DFT results

When a surface Zn atom (bonded to 3 O, and to N of the adsorbate; 1.6 Å below the adsorbate-free surface's top heavy atom) beside intact adsorbed In(NMe2)3 on bare amorphous InGaZnO4 (coverage 0.86 per nm²) is calculated with r2SCAN+rVV10 (remark: one small patch, and a learned potential made the glass), the shortest Zn–O bond length is 1.95 angstrom, the maximum Zn–O bond length is 2.00 angstrom and the distance from surface Zn to the bonded N atom of the adsorbate is 2.03 angstrom.

We ran r2SCAN+rVV10 on a surface Zn atom (bonded to 3 O, and to S of the adsorbate; 1.3 Å below the adsorbate-free surface's top heavy atom; one of 2 alike) beside the adsorbed product of the step OH* + EtSH → SEt* + H2O on hydroxyl-terminated wurtzite ZnO(0001) with bridging OH at a surface density of 5.6 nm⁻² (coverage 0.92 per nm²) (remark: the slab has an unscreened polarization field; the product may have lower forms) and found that its shortest Zn–O bond length is 1.95 angstrom, its maximum Zn–O bond length is 2.01 angstrom and its distance from surface Zn to the bonded S atom of the adsorbate is 2.40 angstrom.